DFT results

Hf5CoZn4 (space group P4/mmm) by DFT (LDA) -> heat of formation -0.27 eV per atom
ordered Zn0.25Cd0.75S (space group Pm) by DFT (r2SCAN) -> heat of formation -0.83 eV per atom
CoPdB2 (space group Pmc21) by DFT-PBEsol -> heat of formation -0.17 eV per atom
V2Re2Mo3 (space group C2/m) by DFT-PBEsol -> heat of formation -0.14 eV per atom
La2Ir3CuIn4 (space group P-4m2) by DFT (r2SCAN) -> heat of formation -0.44 eV per atom
Ti2Sb (space group Pnma) by DFT-PBEsol -> heat of formation -0.51 eV per atom
MnCr2SnSe6 (space group R3) by DFT (r2SCAN) -> heat of formation -0.67 eV per atom
ordered W0.5Mo2.5Al (space group P-4m2) by DFT (LDA) (remark: doubtful: it includes the strain energy of another functional's geometry) -> heat of formation -0.22 eV per atom
LaSc6AlN8 (space group C2/m) by PET-OMAD-S (machine-learned potential) -> heat of formation -1.72 eV per atom
K4LiCuAsSb (space group Cm) by DFT-PBEsol -> heat of formation -0.39 eV per atom
CaMn2NbO6 (space group P1) by DFT-PBEsol -> heat of formation -2.29 eV per atom
WNb3S4Se2Te2 (space group P3m1) by PET-OMat-S (machine-learned potential) (remark: doubtful: it includes the strain energy of another functional's geometry) -> heat of formation -0.71 eV per atom